Calculated properties

With rev-vdW-DF2//r2SCAN+rVV10, we obtain for the reaction O-GaMe2* + H2O + H2O → O-GaMe(OH)* + CH4 + H2O (co-reactant's ligand exchange; following O-H* + GaMe3 → O-GaMe2* + CH4; the grafted Ga is bonded to one O and one OH of the surface) on hydroxylated α-cristobalite SiO<sub>2</sub>(101) with 4.9 single silanols per nm² (slab model with a 1.63 nm² lateral cell) (remark: r2SCAN+rVV10 missed its lab check on barriers) an activation energy from the adsorbed state of 1.18 eV, a transition state energy with respect to the isolated reactants of -0.30 eV and a reverse activation energy from the adsorbed products of 1.73 eV.
With ωB97M-V//r2SCAN+rVV10 with a CCSD(T) cluster correction, we obtain for the reaction Si3H8(g) + H* → Si2H5* + SiH4(g) (exchange with a surface group; the molecule's Si atom gives one of its own H atoms to the leaving group, and takes the surface's) at a surface Si atom on (110) face of silicon capped with hydrogen atoms (slab model with a 1.25 nm² lateral cell) (remark: not checked against measurements) an activation energy from the adsorbed state of 1.84 eV, a transition state energy with respect to the isolated reactants of 1.44 eV, a reverse activation energy from the adsorbed products of 1.93 eV and an E<sub>a</sub>,overall incl. desorption (largest energy increase from any state to a later one) of 1.84 eV.
Calculations on the reaction Ge-H* + Si2H6 → Ge-SiH2(SiH3)* + H2 on H-covered Si<sub>0.5</sub>Ge<sub>0.5</sub>(100)-(2×1) in which both atoms of every dimer carry one H each (1.22 nm² of surface per supercell) with r2SCAN+rVV10 (remark: this method missed its lab check on barriers; one random arrangement of the alloy) yield an activation barrier from the adsorbed state of 2.00 eV and a TS energy relative to separated reactants of 1.64 eV.
With r2SCAN+rVV10, we obtain for the etch step (*N)2(*NH)SiF + HF(g) + HF(g) → (*N)2SiF2···*NH2 + HF(g) (HF adding across the Si-N back bond (to *NH), with a second HF as the proton's relay) on (0001) face of beta-Si<sub>3</sub>N<sub>4</sub> carrying 6.0 OH and 6.0 NH groups per square nanometer (simulation box with 1.50 nm² in-plane area) (remark: this method missed its lab check on barriers; a higher saddle may lie on the way; the surface is metastable, as it has a lower form) an activation energy from the adsorbed state of 0.66 eV, a barrier height relative to the separated reactants of -0.46 eV, a reverse activation energy from an intermediate of 0.20 eV and an effective activation energy E<sub>a</sub>,eff (largest rise from any state to any subsequent state, desorption included) of 1.31 eV.
With HSE06-D3(BJ)//r2SCAN+rVV10, we obtain for the reaction C3H9OSi* + H* → C3H10OSi at a full inhibitor layer of (diethylamino)trimethylsilane (bound by SiMe3(NEt2) + H* → SiC3H9* + C4H11N; 2.5 per nm²) on amorphous HfO<sub>2</sub> with 6.7 OH per 100 Å² of surface (1.19 nm² of surface per supercell) (remark: r2SCAN+rVV10 missed its lab check on layers' densities and losses; one patch of a glass that a learned potential made) an activation energy barrier of 1.25 eV, a ΔE<sub>rxn</sub> (adsorbed products) of 1.13 eV, a ΔE<sub>rxn</sub> to the separated products of 2.10 eV and an energy of desorption of the volatile product of 0.97 eV.
With rev-vdW-DF2//r2SCAN+rVV10, we obtain for the reaction Ru(EtCp)(dmpd) → C14H19Ru* + H* (by C-H scission; Ru(EtCp)(dmpd) = (2,4-dimethylpentadienyl)(ethylcyclopentadienyl)ruthenium) on bare Cu(111) surface (0.88 nm² of surface per supercell) (remark: r2SCAN+rVV10 missed its lab check on barriers; crowded by its periodic images) an activation barrier from the adsorbed state of 1.23 eV and a TS energy relative to separated reactants of 0.33 eV.